First-principles data

insertion MoO2Br2(g) + SiF2(g) → MoO2(SiBrF2)Br(g); CCSD(T)//ωB97X-D3(BJ) (remark: the same calculation in ωB97M-V missed its lab check on transition metals' reaction enthalpies; a species has a lower, rearranged form); ΔH_r(T = 298 K) -93.5 kJ mol⁻¹